Calculated properties

* Pt3Ni5 [P4/mmm, tetragonal]: GGA-PBEsol formation energy -0.04 eV/atom